crystal & symmetry & case & functional & remark & VBM depth below vacuum [eV] & observed \\
\hline
delta-GaSe & - & free-standing 2D crystal, layer count 3 & PBEsol+D3(BJ) & - & 5.24 & GaSe (phase not stated): ionisation energy 5.4 eV \\
(0001) Al2Ge2Yb surface & P-3m1 & film thickness 13.5 Å & r²SCAN & 4f levels left out & 4.21 & - \\
LiYF4 & I41/a & (001) surface, 5.3 Å film & vdW-DF-cx & - & 8.66 & - \\
Cl2PRh & - & As_P center in a sheet, on 1 of 9 sublattice sites & HSE03 & doubtful & 7.63 & - \\
(100) ordered Mg0.5Hg0.25Zn0.25Se surface & I-42m & film thickness 11.9 Å & N12 & - & 5.40 & - \\
SrSn2Te3 & Pmc21 & (110) surface, 12.1 Å film & r2SCAN+rVV10 & - & 4.60 & - \\
Br2FY & - & I_Br center in a sheet, on 1 of 18 sublattice sites & GAM & - & 6.89 & - \\
MgSO4 & I41/amd & (100) surface, 9.9 Å film & LAK & - & 8.28 & - \\
GaNbO4 & P2/c & (010) surface, 5.6 Å film & HISS+SOC & doubtful: the cells may differ in a second way, such as a distortion that only some of them made, so their differences needn't come from the stated change & 9.27 & - \\
(010) CdHg2S3 surface & Cc & film thickness 12.4 Å & PBEsol & - & 5.61 & - \\
SnPS3 & - & Tl substituting for Sn in a sheet, 25% Tl & HSE06 & doubtful & 5.84 & - \\
NaS2Sb & - & film, in (001) orientation,, ca. 11 Å thick & r²SCAN & - & 4.71 & - \\
(010) PPdSc surface & Pnma & film thickness 7.6 Å & vdW-DF-C09 & - & 4.12 & - \\
(10-10) FSeY surface & P63/mmc & film thickness 10.5 Å & PBEsol & - & 6.29 & - \\
(100) AuBr6Cs2Mn surface & I4/mmm & film thickness 7.7 Å & HSE06 & - & 7.15 & - \\
MoTe2 & P-6m2 & free-standing 2D crystal, layer count 4 & LDA & - & 5.08 & MoTe2 (P63/mmc): ionisation energy 4.9 eV ((0001) face, photoemission) \\